Calculations on Rh on Zn's site in wurtzite ZnO [P63mc] (in the growth that favours it most) with r2SCAN with HSE06 band edges yield a formation energy with Fermi level at valence band top (charge +3) of -0.66 eV and a formation energy with Fermi level at valence band top (charge +2) of -0.35 eV. Calculations on alpha-quartz-type iron phosphate (temp. 300 K) with r2SCAN+U yield a lattice thermal conductivity (a) of 2.1 W/(m K), a lattice thermal conductivity (b) of 2.1 W/(m K) and a lattice thermal conductivity (c) of 3.9 W/(m K). With r²SCAN, we obtain for SrPtAu₁₁ [C2/m, #12] a field gradient Vzz (Pt) of 12.3 ×10²¹ V/m² and a field gradient's asymmetry (Pt) of 0.96. With r2SCAN+U+rVV10, we obtain for Na₂MnAuBr₆ [P1, #1] a quadrupole coupling size (Au) of 396 MHz and a highest NQR line (Au) of 200 MHz. Calculations on Ti₂V₁₁ [R3̄m, #166] with r2SCAN + spin-orbit coupling yield a magnetic anisotropy constant of 0.014 MJ/m³ and a magnetic anisotropy energy of 0.0040 meV per magnetic atom. With r2SCAN with HSE06 band edges, we obtain for a S-for-F substitution in krieselite (Al₂GeO₄F₂) (defect formation energy minimized over growth conditions) (remark: further charges may be stable) a formation energy with Fermi level at valence band top (charge +2) of -0.24 eV. With r²SCAN, we obtain for Sc₈NiSn₂ [C2/m, #12] a Curie Weiss temperature of 78 K. Calculations on valence-band holes in Ba₂Sr₂P₂O [I4/mmm, #139] with HSE06 + spin-orbit coupling yield a highest power factor over relaxation time (300 K) of 6.5 ×10¹⁰ W/(m K² s). Calculations on the 197Au Mössbauer spectrum of AuBiAs [P3m1] with r²SCAN yield a quadrupole splitting (Au) of 0.87 mm/s, a field gradient Vzz (Au) of 8.24 ×10²¹ V/m² and a field gradient's asymmetry (Au) of 0.00. With HSE06 + spin-orbit coupling, we obtain for HfGeTe [P4/nmm, #129] a undoped Seebeck coefficient (a, 600 K) of -3 μV/K and a undoped Seebeck coefficient (c, 300 K) of -12 μV/K. Calculations on Cd₂ZnO₃ [Imm2, #44] with GW (G0W0 from HSE06) yield a theoretical band gap of 2.05 eV. Calculations on Cs₄USe₅ [I4, #79] with r2SCAN+rVV10 yield a rms displacement along one axis at 0 K (Cs) of 0.051 Å, a rms displacement along one axis at 0 K (U) of 0.036 Å and a rms displacement along one axis at 0 K (Se) of 0.052 Å. Calculations on Fe₇Zn [I4/mmm, #139] with r2SCAN + spin-orbit coupling yield an orbital moments (spins along c, Zn) of -0.002 μB and an orbital moments (spins along a, Zn) of -0.002 μB. Calculations on TlReCl6 [R-3] with r²SCAN yield a spin wave stiffness of 489 meV Å² and an exchange stiffness of 2.0 pJ/m. Calculations on ordered Ba₀.₅Ca₀.₅RhSi [P4mm, #99] with r2SCAN+rVV10 yield a field gradient Vzz (Ba) of -10.2 ×10²¹ V/m², a field gradient's asymmetry (Ba) of 0.00, a quadrupole coupling size (Ba) of 58.3 MHz, a highest NQR line (Ba) of 29.2 MHz, a field gradient Vzz (Ca) of -0.77 ×10²¹ V/m² and a field gradient's asymmetry (Ca) of 0.00. Calculations on Sc₄PdAu₃ [Pmmm, #47] with r²SCAN yield a field gradient's asymmetry (Pd) of 0.30.